First-principles data

- Si(111) with a full layer of H, one on each top Si atom, etch step (*Si)SiH2F + HCl(g) → *SiH + SiH2ClF(g) (HCl breaking the last Si-Si back bond), 1.15 nm² cell: r2SCAN+rVV10 (remark: not checked against measurements) binding energy of the reactant on the surface before reaction (negative if bound) -0.21 eV, energy of the separated products relative to the separated reactants -0.83 eV, energy of reaction from the isolated reactants to the adsorbed products, without desorption -1.00 eV, reaction energy of the product desorption step 0.17 eV
- alpha-cristobalite SiO₂ (101) surface, single silanol coverage 4.9 /nm², reaction O-H* + Sn(NMe2)4 → O-Sn(NMe2)3* + HNMe2 (first ligand exchange), 1.63 nm² cell: RPBE//r2SCAN+rVV10 (remark: not checked against measurements) pre-reaction adsorption energy, negative when bound 0.04 eV, reaction energy with both reactants and products at infinite separation -0.74 eV, energy of reaction from isolated reactants to adsorbed products, before any product desorbs -0.25 eV, E_des (product) -0.49 eV